Calculated properties

[r2SCAN] NbWS4, neutral niobium vacancy defect (v(Nb)) in a sheet, supercell of 36 atoms: work function = 6.0 eV